Calculated properties

Formula & Space group & System & Theory & Result \\
\hline
Pr5Si4 & P4_12_12 & wavelength: 633, thickness: 10 & DFT-PBEsol & average C_abs/V of a small sphere in water (λ = 400–700 nm) 14.8 μm² per μm³; average C_abs/V of a small sphere in water (λ = 700–1350 nm) 6.2 μm² per μm³; average interband ε_2 from 800 to 2500 nm 26.1 \\
Mn2B3 & Cmcm & - & DFT-r2SCAN & average C_abs/V of a small sphere in water (λ = 400–700 nm) 15.4 μm² per μm³ \\